Within r2SCAN+D3(BJ)-ATM, the (11-20) surface of LaCsTe2 in No. 166 (thickness t = 11.7 Å) is found to have an electron affinity (EA) of 2.51 eV.
Within GGA-PBEsol, neutral H in an interstitial position in Pd2Co7Fe3 in No. 47 (supercell size: 36 atoms, reference: pure elements) is found to have an E_f of -0.16 eV.
ZrRhCuSi2 in I-4m2 was studied in rMS-RPBEl, where its DOS near EF (about ±0.4 eV) equals 0.477 states/eV per atom.
Within HSE, a (0001)-oriented slab of Hf2Se (dihafnium selenide) (approx. thickness 12 Å, Sn instead of the outermost Hf) is found to have a vacuum work function of 3.19 eV.
A Ti-on-Gd substitution in GdNiO3 (gadolinium nickelate) in No. 167 (substitution level 1/8) was studied in GGA-PBEsol, where its spin polarization near EF equals -14.41 %, its M_tot per cell equals 54.08 μ_B and its maximum spin magnetic moment on a single atom equals 6.859 μ_B.
An O-on-F substitution (3-fold site) in β2-ThNa2F6 (substitution level 1/18) was studied in rMS-RPBEl (remark: doubtful: it includes the strain energy of another functional's geometry), where its ΔE_sub equals 3.65 eV.
Within GGA-PBEsol, a neutral S-on-Se antisite (next to 1 Hg and 3 Zn) in ordered Hg0.25Zn0.75S0.25Se0.75 in No. 1 (supercell size: 32 atoms, reference: pure elements) is found to have an E_f of -0.17 eV.
Within vdW-DF-cx, RhPt3Al4 in R3 is found to have a DOS near EF (about ±0.4 eV) of 0.413 states/eV per atom.
A neutral vacancy on the Sn sublattice in SnCa3F2 in No. 63 (24-site supercell) was studied in r²SCAN, where its average outward displacement of the defect's nearest neighbors equals 0.036 Å and its maximum atomic displacement in the host lattice equals 0.132 Å.
The (001) surface of Rh8Nb in No. 139 (thickness t = 3.8 Å) was studied in r2SCAN+rVV10, where its surface energy per unit area equals 3.01 J/m2.
Within GGA-PBEsol, an Y-on-Np substitution in In3Np in No. 221 (substitution level 1/8) (remark: doubtful) is found to have a ΔE_sub of -2.01 eV.
The (110) surface of CuCo4Sc5 in No. 123 (thickness t = 8.7 Å) was studied in r²SCAN, where its surface energy per unit area equals 1.81 J/m2.